Simulation summary

When a vanadium-on-Ti substitution in ZrTiN2 [R-3m] (1 out of 7) is calculated with PBEsol, the energy of substitution is 1.61 eV.